DFT results

Within r²SCAN on r²SCAN+rVV10 geometries, a surface O atom (bonded to H and 2 La, and to Ti of the adsorbate; 0.1 Å above the adsorbate-free surface's top heavy atom) beside the adsorbed product of the step O-H* + Ti(NMe2)4 → O-Ti(NMe2)3* + HNMe2 on hydroxylated hexagonal La₂O₃(0001) (10.0 OH/nm²) (coverage 0.83 per nm²) (remark: one of several forms of this termination; the surface is metastable, as it has a lower form; the product may have lower forms; a little less sure, as it converged slowly) is found to have a Bader charge of O (with the core hole, counting its charge) of -0.85 e.
Within harmonic transition-state theory on rev-vdW-DF2, the reaction Mo(CH2CHCH2)Cp(CO)2* + H* → MoCp(CO)2* + CH3CHCH2* on Mo(321) (remark: this method missed its lab check on barriers; an adsorbate's ring lies on the surface, and has nearly left its metal; the saddle is only one stage's, and another may be higher; the barrier may be far too high, as the path may not begin at the reactant's lowest pose; DFT didn't follow the whole path) is found to have a log10 of the forward rate constant in s⁻¹ (200 °C, per site at unit coverages) of -1.9, a log10 of the forward rate constant in s⁻¹ (300 °C, per site at unit coverages) of 1.0 and a log10 of the forward rate constant in s⁻¹ (400 °C, per site at unit coverages) of 3.1.
A Zn atom (with a share of the trapped electrons; neighbours O at 2.00, 2.00, 2.23 and 2.39 Å; nearest metal Ga at 2.33 Å; 2.39 Å from the defect) at interstitial H (charge -1; as a hydroxyl; nearest metals Zn at 2.4 Å, Ga at 2.5 Å, Zn at 2.6 Å, Ga at 2.6 Å and In at 3.1 Å) in amorphous 1:4:1 indium-gallium-zinc oxide was studied in HSE06 ΔSCF on r²SCAN geometries (remark: not checked against measurements; a learned potential made the glass; metals trap two of the electrons, and in HSE06 such forms are almost never as stable as charge +1; includes a lasting rearrangement of the glass; without the cell's charged background, about 0.2 eV higher per unit of positive charge), where its core-level Zn 2p binding-energy shift (relative to its element's mean in the defect-free film) equals -0.15 eV.
Within HISS, interstitial O near the interface of amorphous HfO2 on monolayer WS2 (0.1 Å into the monolayer WS2 from interface 1, bonded to 1 S at charge 0, bonded to 1 H + 1 Hf at charge -2) (remark: one site in one model; the defect moves or rebonds away from this site; the same calculation in HSE06 missed its lab check) is found to have a transition level above valence band of monolayer WS2 (0/-2) of 1.15 eV.